Calculated properties

DFT-r2SCAN gives Ti2CdN [P-3m1, #164] a net magnetic moment of 0.00 μB per atom.
r2SCANh gives Ni5Mo7O26 [P2, #3] a net magnetic moment of 0.00 μB per atom.